Li₄Ge₂S₃O₃ (P1) by r²SCAN => density 3.018 g/cm3, mean nearest-neighbour (NN) spacing 1.952 Å, lattice parameter a 5.788 Å, b-axis lattice constant 5.800 Å, c-axis length 6.221 Å, average distance from O to its 4 nearest neighbors 1.982 Å
magnesium rhodium aluminum silicide (Mg₃RhAl₃Si₂) (P6̄2m), (101̄0) face, 11.6 Å slab by HSE => computed band gap E_g 0.00 eV
C14 TiCr2 (P63/mmc), (10-10) surface, 12.5 Å film by r²SCAN => N(E) within ~0.2 eV of E_F 0.950 states/eV per atom
hafnium titanium carbide (Hf₂TiC₂) (C2/m), (001) face, 5.9 Å slab by PBEsol+DMFT => computed band gap E_g 0.00 eV
hafnium palladium silicide (HfPdSi) (Pnma), (001) face, 15.1 Å slab by GGA-PBEsol => γ_surf 2.64 J/m²
Ba3Pb5 (Cmcm), (100) surface, 11.1 Å film by r²SCAN => mean nearest-neighbour (NN) spacing 3.309 Å, film thickness (nucleus to nucleus) 10.05 Å, minimum interatomic distance 3.136 Å
Sc-Co compound Sc₅Co (C2/m), (100) face, 20.3 Å slab by r²SCAN+rVV10 => computed band gap E_g 0.00 eV
tantalum niobium titanium carbide (Ta₃Nb₂TiC₆) (P1), V_C⁰ defect (site 3 of 6), 24-atom host supercell by r²SCAN => mean radial shift ⟨Δr⟩ of the defect's first neighbours (negative if inward) 0.056 Å, displacement d_max of the most displaced host atom 0.069 Å
strontium nickel platinum oxide (Sr₃NiPtO₆) (R3̄c) by r²SCAN+rVV10 => largest single-site spin moment (m_max) 1.656 Bohr magnetons
InRhF6 (R-3), Co substituting for Rh, 1 in 4 by GGA-PBEsol => substitution energy -1.01 eV
lanthanum chromium sulfide (LaCrS₃) (Pnma), (001) face, 13.0 Å slab by SevenNet-l3i5 (machine-learned potential) => γ_surf 0.70 J/m²
Sr-Mg-Ag compound SrMg₃Ag₂ (P6/mmm), Nᵢ⁰ defect, 36-atom host supercell by r²SCAN => displacement d_max of the most displaced host atom 0.512 Å